formula; space group; system; theory; remark; result
amorphous InGaZnO4; -; "O atom (bonded to 1 In and 2 Ga; to 1 In, 1 Ga and 1 Zn without the defect; 2.53 Å from the defect) at an O vacancy holding one H (charge -1; as H on metal; the missing O was bonded to 1 In, 2 Ga and 1 Zn; nearest metals Zn at 1.8 Å, Ga at 2.2 Å, Ga at 2.4 Å, In at 2.5 Å and Ga at 2.9 Å)"; DFT-r2SCAN; "not checked against measurements; a learned potential made the glass; it may ionize in a larger cell; metals trap two of the electrons, and in HSE06 such forms are almost never as stable as charge +1; includes a lasting rearrangement of the glass; without the cell's charged background, about 0.2 eV higher per unit of positive charge; with the core hole its sign may differ"; "initial-state ΔBE(O 1s) vs. the O mean in the defect-free film 0.40 eV; O 1s binding energy shift without final-state effects, relative to the same atom in the absence of the defect 0.67 eV"
quartz (SiO2); P3_221, #154; F replacing O, spin state with total moment 1 μB for defect charge 0 and 0 μB for defect charge -1, metastable form of the defect at charge 0; DFT-r2SCAN; "one charge is never the lowest (negative U); it has rearranged away from the named sites; such values missed their lab check"; "Franck–Condon shift d_FC in charge state 0, from the geometry of charge state -1 2.60 eV; Franck–Condon shift d_FC in charge state -1, from the geometry of charge state 0 2.94 eV"